When CaO [Fm-3m, #225] (shear plane (111), shear direction [11-2], remaining stresses zero) is calculated with r²SCAN (remark: past the first instability in r2SCAN), the elastic strain energy per atom at a shear strain of 21% is 155.1 meV/atom, the elastic strain energy per atom at a shear strain of 24.5% is 206.3 meV/atom, the elastic strain energy per atom at a shear strain of 28% is 262.2 meV/atom, the elastic strain energy per atom at a shear strain of 31.5% is 321.7 meV/atom, the elastic strain energy per atom at a shear strain of 35% is 384.0 meV/atom and the elastic strain energy per atom at a shear strain of 38.5% is 447.9 meV/atom.
We ran r²SCAN on CoSi [P213] (B20 structure, in tension along [100], other stresses relaxed) and found that its deformation energy ΔE at 30% strain in tension is 353.4 meV/atom.
We ran r²SCAN on AlFe [Pm-3m, #221] (under [100] uniaxial tensile stress) (remark: a lower, probably false magnetic state was set aside; run without spin, though a magnetic state lies lower at the highest stress) and found that its deformation energy ΔE at 1% strain in tension is 0.7 meV/atom, its deformation energy ΔE at 2.5% strain in tension is 4.2 meV/atom and its deformation energy ΔE at 5% strain in tension is 16.1 meV/atom.
When HfC [Fm-3m, #225] (shear plane (001), shear direction [110], remaining stresses zero) is calculated with r²SCAN, the elastic strain energy per atom at a shear strain of 21% is 296.5 meV/atom, the elastic strain energy per atom at a shear strain of 24.5% is 386.7 meV/atom, the elastic strain energy per atom at a shear strain of 28% is 478.2 meV/atom and the elastic strain energy per atom at a shear strain of 31.5% is 566.2 meV/atom.
We ran r²SCAN on WC [P-6m2, #187] (WC-type, uniaxial strain perpendicular to (0001), lateral lattice parameters fixed) (remark: past the first instability in r2SCAN) and found that its deformation energy ΔE at 15% strain in tension is 537.7 meV/atom, its deformation energy ΔE at 18% strain in tension is 728.9 meV/atom, its deformation energy ΔE at 21% strain in tension is 934.3 meV/atom, its deformation energy ΔE at 24% strain in tension is 1148.4 meV/atom, its deformation energy ΔE at 27% strain in tension is 1366.3 meV/atom and its deformation energy ΔE at 30% strain in tension is 1584.2 meV/atom.
When an ordered alloy with Hf on 1 of 16 Cu sites in Cu [Fm-3m] (neutral Cu15Hf cell of symmetry Im-3m, in tension along [110], other stresses relaxed) is calculated with r²SCAN, the deformation energy ΔE at 1% strain in tension is 0.4 meV/atom, the deformation energy ΔE at 2.5% strain in tension is 2.5 meV/atom, the deformation energy ΔE at 3.8% strain in tension is 5.2 meV/atom, the deformation energy ΔE at 4.4% strain in tension is 6.7 meV/atom, the deformation energy ΔE at 5% strain in tension is 8.3 meV/atom and the deformation energy ΔE at 5.5% strain in tension is 9.6 meV/atom.
We ran r²SCAN on TiO2 [P42/mnm] (rutile-type structure, in tension along [100], other stresses relaxed) and found that its deformation energy ΔE at 1% strain in tension is 0.5 meV/atom.
When LiTaO3 [R3c] (LiNbO3-type structure, in biaxial tension in (0001), equal strains in the plane, free along its normal) is calculated with r²SCAN (remark: the structure may change to another form before the highest stress; past the first instability in r2SCAN), the elastic strain energy per atom under a biaxial strain of 23% is 514.1 meV/atom, the elastic strain energy per atom under a biaxial strain of 23.5% is 534.1 meV/atom and the elastic strain energy per atom under a biaxial strain of 24% is 550.3 meV/atom.
We ran r²SCAN on AlAs [F-43m, #216] (compressed along the [100] axis, cell otherwise free to relax) and found that its energy increase ΔE over the unstrained state at 0.8% compressive strain is 0.4 meV/atom, its energy increase ΔE over the unstrained state at 2% compressive strain is 2.2 meV/atom, its energy increase ΔE over the unstrained state at 4% compressive strain is 8.8 meV/atom, its energy increase ΔE over the unstrained state at 6% compressive strain is 19.3 meV/atom, its energy increase ΔE over the unstrained state at 8% compressive strain is 33.5 meV/atom and its energy increase ΔE over the unstrained state at 10% compressive strain is 50.9 meV/atom.
When an ordered alloy with Si on 1 of 16 Ge sites in Ge [Fd-3m] (neutral Ge15Si cell of symmetry F-43m, in shear on (111) along [11-2], other stresses relaxed) is calculated with r²SCAN, the elastic strain energy per atom at a shear strain of 1.4% is 0.6 meV/atom, the elastic strain energy per atom at a shear strain of 3.5% is 4.0 meV/atom, the elastic strain energy per atom at a shear strain of 7% is 15.6 meV/atom, the elastic strain energy per atom at a shear strain of 10.5% is 33.7 meV/atom, the elastic strain energy per atom at a shear strain of 14% is 57.0 meV/atom and the elastic strain energy per atom at a shear strain of 17.5% is 84.2 meV/atom.
We ran r²SCAN on an ordered alloy formed by replacing 1 out of every 8 Ti atoms with Fe in TiN [Fm-3m, #225] (neutral Ti7FeN8 cell of symmetry Fm-3m, in tension along [100], other stresses relaxed) and found that its deformation energy ΔE at 1% strain in tension is 1.5 meV/atom, its deformation energy ΔE at 2.5% strain in tension is 8.5 meV/atom, its deformation energy ΔE at 5% strain in tension is 30.8 meV/atom, its deformation energy ΔE at 7.5% strain in tension is 63.0 meV/atom, its deformation energy ΔE at 10% strain in tension is 102.2 meV/atom and its deformation energy ΔE at 12.5% strain in tension is 145.6 meV/atom.
We ran r²SCAN on an ordered alloy with Be on 1 of 8 In sites in InP [F-43m] (neutral In7BeP8 cell of symmetry F-43m, in tension along [111], other stresses relaxed) and found that its deformation energy ΔE at 20.6% strain in tension is 219.7 meV/atom, its deformation energy ΔE at 21.2% strain in tension is 229.1 meV/atom and its deformation energy ΔE at 22.5% strain in tension is 246.4 meV/atom.
When W5Si3 [I4/mcm] (W5Si3-type structure, in shear on (110) along [001], other stresses relaxed) is calculated with r²SCAN, the elastic strain energy per atom at a shear strain of 21% is 181.6 meV/atom, the elastic strain energy per atom at a shear strain of 24.5% is 231.5 meV/atom, the elastic strain energy per atom at a shear strain of 25.5% is 246.6 meV/atom, the elastic strain energy per atom at a shear strain of 26.2% is 257.9 meV/atom, the elastic strain energy per atom at a shear strain of 27.1% is 271.4 meV/atom and the elastic strain energy per atom at a shear strain of 28% is 258.6 meV/atom.
We ran r²SCAN on CdTe [F-43m, #216] (compressed along the [110] axis, cell otherwise free to relax) and found that its energy increase ΔE over the unstrained state at 0.8% compressive strain is 0.3 meV/atom, its energy increase ΔE over the unstrained state at 2% compressive strain is 1.8 meV/atom, its energy increase ΔE over the unstrained state at 4% compressive strain is 7.4 meV/atom, its energy increase ΔE over the unstrained state at 6% compressive strain is 17.3 meV/atom, its energy increase ΔE over the unstrained state at 8% compressive strain is 31.7 meV/atom and its energy increase ΔE over the unstrained state at 10% compressive strain is 51.2 meV/atom.
We ran r²SCAN on an ordered alloy with Bi on 1 of 8 N sites in AlN [P63mc] (wurtzite structure, neutral Al8N7Bi cell of symmetry P3m1, in shear on (10-10) along [-12-10], other stresses relaxed) and found that its elastic strain energy per atom at a shear strain of 1.4% is 0.6 meV/atom, its elastic strain energy per atom at a shear strain of 3.5% is 4.0 meV/atom, its elastic strain energy per atom at a shear strain of 7% is 15.8 meV/atom, its elastic strain energy per atom at a shear strain of 10.5% is 34.3 meV/atom, its elastic strain energy per atom at a shear strain of 12.2% is 45.4 meV/atom and its elastic strain energy per atom at a shear strain of 14% is 57.1 meV/atom.
We ran r²SCAN on ZrO2 [Pca2_1, #29] (polar o-phase (b < c < a setting), uniaxial tensile stress along [001], lateral stresses relaxed) and found that its deformation energy ΔE at 8.8% strain in tension is 79.2 meV/atom and its deformation energy ΔE at 10% strain in tension is 95.2 meV/atom.
We ran r²SCAN on an ordered alloy formed by replacing 1 out of every 8 Ga atoms with Si in GaAs [F-43m, #216] (cell formula Ga7SiAs8, SG F-43m, charge 0, shear plane (111), shear direction [11-2], other σ_ij = 0) and found that its elastic strain energy per atom at a shear strain of 1.4% is 0.3 meV/atom, its elastic strain energy per atom at a shear strain of 3.5% is 1.6 meV/atom, its elastic strain energy per atom at a shear strain of 7% is 5.9 meV/atom, its elastic strain energy per atom at a shear strain of 10.5% is 13.2 meV/atom, its elastic strain energy per atom at a shear strain of 14% is 23.9 meV/atom and its elastic strain energy per atom at a shear strain of 17.5% is 38.2 meV/atom.
When Sn4Ni3 [C2/m, #12] (Ni3Sn4-type structure, axes b < c < a, β = 105°, in shear on (100) along [010], other stresses relaxed) is calculated with r²SCAN, the elastic strain energy per atom at a shear strain of 21% is 118.4 meV/atom, the elastic strain energy per atom at a shear strain of 24.5% is 154.4 meV/atom, the elastic strain energy per atom at a shear strain of 26.2% is 172.9 meV/atom and the elastic strain energy per atom at a shear strain of 28% is 191.4 meV/atom.
We ran r²SCAN on Pt [Fm-3m, #225] (under [100] uniaxial tensile stress) (remark: a lower, probably false magnetic state was set aside; past the first instability in r2SCAN) and found that its deformation energy ΔE at 22.5% strain in tension is 298.2 meV/atom, its deformation energy ΔE at 25% strain in tension is 356.7 meV/atom, its deformation energy ΔE at 27.5% strain in tension is 416.0 meV/atom, its deformation energy ΔE at 30% strain in tension is 475.5 meV/atom, its deformation energy ΔE at 32.5% strain in tension is 534.5 meV/atom and its deformation energy ΔE at 35% strain in tension is 592.8 meV/atom.
We ran r²SCAN on InAs [F-43m, #216] (compressed along the [111] axis, cell otherwise free to relax) and found that its energy increase ΔE over the unstrained state at 0.8% compressive strain is 0.5 meV/atom, its energy increase ΔE over the unstrained state at 2% compressive strain is 3.3 meV/atom, its energy increase ΔE over the unstrained state at 4% compressive strain is 13.5 meV/atom, its energy increase ΔE over the unstrained state at 6% compressive strain is 30.6 meV/atom, its energy increase ΔE over the unstrained state at 8% compressive strain is 54.4 meV/atom and its energy increase ΔE over the unstrained state at 10% compressive strain is 84.7 meV/atom.
We ran r²SCAN on ZnS [P6_3mc, #186] (WZ, [2-1-10] tension, other σ_ij = 0) and found that its deformation energy ΔE at 30% strain in tension is 276.0 meV/atom and its deformation energy ΔE at 32.5% strain in tension is 303.0 meV/atom.
We ran r²SCAN on BeSe [F-43m] (in tension along [111], other stresses relaxed) and found that its deformation energy ΔE at 13.8% strain in tension is 122.2 meV/atom and its deformation energy ΔE at 15% strain in tension is 138.3 meV/atom.
When SnO2 [P4_2/mnm, #136] (rutile-type structure, uniaxial tension along [001], other stresses relaxed) is calculated with r²SCAN, the deformation energy ΔE at 15% strain in tension is 193.0 meV/atom, the deformation energy ΔE at 17.5% strain in tension is 247.0 meV/atom and the deformation energy ΔE at 20% strain in tension is 303.5 meV/atom.
When ScN [Fm-3m, #225] (under [110] uniaxial tensile stress) is calculated with r²SCAN (remark: past the first instability in r2SCAN), the deformation energy ΔE at 22.5% strain in tension is 456.6 meV/atom, the deformation energy ΔE at 25% strain in tension is 535.1 meV/atom, the deformation energy ΔE at 27.5% strain in tension is 614.7 meV/atom, the deformation energy ΔE at 30% strain in tension is 694.9 meV/atom, the deformation energy ΔE at 32.5% strain in tension is 774.9 meV/atom and the deformation energy ΔE at 35% strain in tension is 854.4 meV/atom.
When an ordered alloy formed by replacing 1 out of every 16 W atoms with Ca in W [Im-3m, #229] (charge-neutral W15Ca cell with Pm-3m symmetry, uniaxial tensile loading along [100], all other stress components relaxed to zero) is calculated with r²SCAN, the deformation energy ΔE at 15% strain in tension is 268.9 meV/atom and the deformation energy ΔE at 17.5% strain in tension is 331.4 meV/atom.
We ran r²SCAN on TaKO3 [Pm-3m, #221] (cubic perovskite, ideal tensile test along [111], cell free to relax under zero stress in the other components) (remark: run without spin, though a magnetic state lies lower at the highest stress; past the first instability in r2SCAN) and found that its deformation energy ΔE at 45% strain in tension is 1512.1 meV/atom, its deformation energy ΔE at 47.5% strain in tension is 1644.7 meV/atom, its deformation energy ΔE at 50% strain in tension is 1777.6 meV/atom, its deformation energy ΔE at 52.5% strain in tension is 1910.1 meV/atom, its deformation energy ΔE at 55% strain in tension is 2041.4 meV/atom and its deformation energy ΔE at 57.5% strain in tension is 2170.8 meV/atom.
We ran r²SCAN on ZrN [Fm-3m, #225] (under [111] uniaxial tensile stress) and found that its deformation energy ΔE at 1% strain in tension is 1.2 meV/atom, its deformation energy ΔE at 2.5% strain in tension is 7.6 meV/atom, its deformation energy ΔE at 5% strain in tension is 30.2 meV/atom, its deformation energy ΔE at 7.5% strain in tension is 67.2 meV/atom, its deformation energy ΔE at 10% strain in tension is 118.3 meV/atom and its deformation energy ΔE at 12.5% strain in tension is 182.9 meV/atom.
When Ti5Si3 [P6_3/mcm, #193] (Mn5Si3-type phase, under pure shear stress on (01-10) along [0001]) is calculated with r²SCAN, the elastic strain energy per atom at a shear strain of 21% is 195.1 meV/atom, the elastic strain energy per atom at a shear strain of 22.8% is 224.2 meV/atom, the elastic strain energy per atom at a shear strain of 24.5% is 254.0 meV/atom, the elastic strain energy per atom at a shear strain of 25.4% is 268.5 meV/atom, the elastic strain energy per atom at a shear strain of 26.2% is 282.3 meV/atom and the elastic strain energy per atom at a shear strain of 28% is 308.3 meV/atom.
When Mo2C [Pbcn] (ζ-Fe2N-type structure, axes a < c < b, in shear on (010) along [100], other stresses relaxed) is calculated with r²SCAN, the elastic strain energy per atom at a shear strain of 1.4% is 1.4 meV/atom, the elastic strain energy per atom at a shear strain of 3.5% is 8.9 meV/atom, the elastic strain energy per atom at a shear strain of 7% is 35.1 meV/atom, the elastic strain energy per atom at a shear strain of 10.5% is 76.6 meV/atom and the elastic strain energy per atom at a shear strain of 14% is 129.9 meV/atom.